According to r²SCAN+rVV10, initially bare Rh(111), after adsorbing 8.0 O per nm² (0.75 nm² cell) (remark: from a provisional projection; r2SCAN+rVV10's magnetism here may be an artefact) has a mean O-Rh ICOHP (added O bonded to 3 Rh, in an fcc hollow) of -3.34 eV and a mean O-Rh bond order ICOBI (added O bonded to 3 Rh, in an fcc hollow) of 0.46.